Simulation summary

GdTiNbO₆ (gadolinium titanium niobate) in P2₁/c, monoclinic was studied in HSE06 hybrid DFT (remark: the magnetic order is undecided), where its magnetization M equals 0.00 μB/atom.

The (11-20) surface of GdCd7Zn8GeTe7Se8 in R3m was studied in r²SCAN+rVV10, where its surface energy equals 0.47 J/m^2.